According to HSE06, Fe_Si in β-Si3N4 (charge -1, spin 5/2, about Cs symmetry, nucleus: N with 2 Si at 1.68 Å and 1 Fe at 1.89 Å, 1.89 Å from the atom with the most spin, mean of 2 alike) has an isotropic hyperfine parameter A_iso of ¹⁴N of 3.80 MHz, a dipolar hyperfine coupling T of ¹⁴N (A∥ = A_iso + 2T) of -0.77 MHz, a ¹⁴N NQCC of -1.23 MHz, an EFG asymmetry parameter η of 0.81, a ∫(ρ↑ − ρ↓) dV over the atom's Voronoi cell of 0.161 electrons and a spin-up minus spin-down s occupation in the atom's PAW sphere of 0.007 electrons.